Formula  Space group  Method  Result
PtSbS  No. 198  r²SCAN  unscreened plasma frequency 2.69 eV; root-mean-square Fermi velocity 3.44 ×10⁵ m/s; ρ·λ 27.4 ×10⁻¹⁶ Ω m²
BaPt₂Ga  No. 166  r²SCAN  unscreened plasma frequency 4.76 eV; root-mean-square Fermi velocity 6.86 ×10⁵ m/s; ρ·λ 16.4 ×10⁻¹⁶ Ω m²; ħω_p,min 2.26 eV; maximum Drude plasma frequency 5.61 eV; ρλ along the most favorable axis 12.3 ×10⁻¹⁶ Ω m²